DFT results

rev-vdW-DF2 predicts that the band of the antisymmetric Ir-O stretch of O bonded to three Ir (2 modes per cell) at the reacting site after the step RuO4 → RuO3* + O* on clean Ir(111) (slab model with a cell area of 1.0 nm²) (remark: such values missed their lab check in r2SCAN+rVV10; the product may have lower forms) has an intensity-weighted harmonic frequency ΣI_iω_i/ΣI_i of 351 cm⁻¹.

DFT (PBEsol) gives the band of the O-H stretch of OH bonded to Hf (the highest in wavenumber of 3 such; one mode per cell) at the reacting site before the step Hf-O-H* + SiH(NMe2)3 → Hf-O-SiH(NMe2)2* + HNMe2 (earlier: HfCl4 binds at O-H and loses Cl as HCl, then H2O replaces the grafted group's Cl with OH, releasing HCl (three times)) on hydroxylated (101) face of α-cristobalite SiO2 with 4.9 OH nm⁻² present as single silanols (slab model with a cell area of 1.6 nm²) (remark: such values missed their lab check in r2SCAN+rVV10) a harmonic frequency ω of 3828 cm⁻¹.

HSE06 at r2SCAN's lattice predicts that the Al–Hf complex (Al_Y–Hf_Y) in cubic yttrium sesquioxide (charge +1, C1 symmetry, local vibrational mode: the 2nd highest of 2 found about its light atoms, mostly of atoms other than the defect's Al) (remark: its lab check passed, but had no case like this; the structure may be metastable in r2SCAN) has a harmonic frequency ω of 654 cm⁻¹.

DFT (r2SCAN) gives the B–O complex (B_Si–O_C) in 4H-carborundum (space group P6_3mc) (4H polytype, charge +1, Cs symmetry, local vibrational mode: the highest of 2, mostly of atoms other than the defect's B and O, in a phonon gap) (remark: its lab check passed, but had no case like this) a harmonic frequency ω of 700 cm⁻¹ and a harmonic vibrational frequency with the defect's ¹¹B replaced by ¹⁰B of 701 cm⁻¹.

DFT (PBEsol) gives the band of the rock of CH3 bonded to Pt (the higher in wavenumber of 2 such; one mode per cell) at the reacting site after the step Pt(MeCp)Me3 → Pt(MeCp)Me2* + Me* on bare Mo(110) (1.1 nm² cell) (remark: such values missed their lab check in r2SCAN+rVV10; other bonds also changed, which the equation doesn't show; the product may have lower forms) a harmonic frequency ω of 771 cm⁻¹.

rev-vdW-DF2 predicts that the band of the twist of CH2 bonded to C and Si (mixed with the rock of CH3 bonded to C; one mode per cell) at the reacting site after the step N-H* + Si(nPr)(OMe)3 → N-Si(nPr)(OMe)2* + MeOH on β-Si3N4(0001) with 6.0 NH2 and 6.0 NH per nm² (1.5 nm² cell) (remark: such values missed their lab check in r2SCAN+rVV10; the product may have lower forms) has a harmonic frequency ω of 986 cm⁻¹.

r2SCAN+rVV10 gives the band of the symmetric N-C stretch of CH3 bonded to N (4 modes per cell) at the reacting site after the step Ti(NMe2)4 → Ti(NMe2)3* + NMe2* on clean Ru(0001) (slab model with a cell area of 1.0 nm²) (remark: such values missed their lab check in r2SCAN+rVV10; the product may have lower forms) an intensity-weighted harmonic frequency ΣI_iω_i/ΣI_i of 949 cm⁻¹ and a harmonic freq. (deuterated, H → D) of 825 cm⁻¹.

HSE06 at r2SCAN's lattice gives the C–Si complex (C_Al–Si_Al) in sapphire (aluminum(III) oxide) (charge -1, C1 symmetry, local vibrational mode: the highest of 5) (remark: its lab check passed, but had no case like this) a harmonic frequency ω of 1207 cm⁻¹.

PBEsol at r2SCAN's lattice gives Mg on Hf's site next to N on O's site in HfO2 (space group Pca21) (charge +3, at a 3-fold site of O, C1 symmetry, local vibrational mode: the 3rd highest of 3) (remark: its lab check passed, but had no case like this) a harmonic frequency ω of 835 cm⁻¹.

DFT (r2SCAN) predicts that the Al–H complex (Al_Ge–H_i) in rutile germanium(IV) oxide (space group P4_2/mnm) (charge 0, C1 symmetry, local vibrational mode: the 2nd highest of 4, a bend or wag of H across its bond to O) has a harmonic frequency ω of 1266 cm⁻¹, an ω_harm (defect H → D) of 922 cm⁻¹ and a harmonic wavenumber after ¹⁶O → ¹⁸O isotopic substitution of one oxygen atom 0.98 Å from the defect's hydrogen of 1264 cm⁻¹.

r2SCAN+rVV10 predicts that the band of the bend of OH bonded to Ga and In (mixed with the bend of NH bonded to C and Si; the lower in wavenumber of 2 such; one mode per cell) at the reacting site before the step O-H* + O-SiH2(NHtBu)* → (O)2SiH2* + tBuNH2 (earlier: SiH2(NHtBu)2 binds at O-H and loses NHtBu as tBuNH2) on amorphous InGaZnO4 with a surface OH density of 6.9 nm⁻² (slab model with a cell area of 1.2 nm²) (remark: such values missed their lab check in r2SCAN+rVV10; one small patch, and a learned potential made the glass) has a harmonic frequency ω of 678 cm⁻¹.

DFT (r2SCAN) predicts that Ge on Ga's site next to interstitial F in wurtzite GaN (space group P63mc) (charge 0, Cs symmetry, local vibrational mode: the 5th highest of 8 found about its light atoms, mostly of atoms other than the defect's F, in a phonon gap) (remark: its lab check passed, but had no case like this; further local modes may be missing) has a harmonic frequency ω of 517 cm⁻¹.

rev-vdW-DF2 predicts that the band of the rock of SiH3 bonded to Si (mixed with the motion of the slab's own bonds; 4 modes per cell) at the reacting site after the step Si2H6(g) → SiH3* + SiH3* (at two neighbouring top atoms (bare Si and bare Si)) on H-terminated Si(111) (apart from the reaction site) (slab model with a cell area of 1.2 nm²) (remark: the product may have lower forms) has an intensity-weighted harmonic frequency ΣI_iω_i/ΣI_i of 503 cm⁻¹.

HSE06 at r2SCAN's lattice predicts that a Be atom occupying a Ga lattice site in CuAu-I ordered In0.5Ga0.5As (In and Ga in alternate (001) planes (the real alloy is mostly random), charge -1, D2d symmetry, local vibrational mode: the 2nd highest of 2) has a harmonic wavenumber for a supercell of 64 lattice sites with single-k-point sampling of 435 cm⁻¹.

DFT (PBEsol) gives the band of the symmetric Mo-O stretch of O bonded to Mo (one mode per cell) at the reacting site after the step O-H* + MoO2Cl2 → O-MoO2Cl* + HCl on TiN(111), with a full layer of O in the places of the next N, and H on one O in three (0.9 nm² cell) (remark: such values missed their lab check in r2SCAN+rVV10; an idealized termination; the product may have lower forms) a harmonic frequency ω of 946 cm⁻¹.